{"formula": "La2 O8 Ti2 Zn1", "sg": "P-4m2, tetragonal", "xc": "r²SCAN", "298 K rms displacement ⟨u_c²⟩^(1/2) of lanthanum atoms [angstrom]": 0.073, "root mean square atomic displacement (La, ⊥ c, 298 K) [angstrom]": 0.068, "298 K rms displacement ⟨u_c²⟩^(1/2) of zinc atoms [angstrom]": 0.096, "root mean square atomic displacement (Zn, ⊥ c, 298 K) [angstrom]": 0.088, "298 K rms displacement ⟨u_c²⟩^(1/2) of titanium atoms [angstrom]": 0.080, "root mean square atomic displacement (Ti, ⊥ c, 298 K) [angstrom]": 0.059}
{"formula": "Be1 K1 O9 P3", "sg": "P2_12_12_1, orthorhombic", "xc": "r²SCAN", "rms displacement of K along the a axis at 298 K [angstrom]": 0.137, "K rms displacement from equilibrium along b, ⟨u_b²⟩^(1/2), at 298 K [angstrom]": 0.167, "298 K rms displacement ⟨u_c²⟩^(1/2) of potassium atoms [angstrom]": 0.141, "rms displacement of Be along the a axis at 298 K [angstrom]": 0.089, "Be rms displacement from equilibrium along b, ⟨u_b²⟩^(1/2), at 298 K [angstrom]": 0.093, "298 K rms displacement ⟨u_c²⟩^(1/2) of beryllium atoms [angstrom]": 0.097}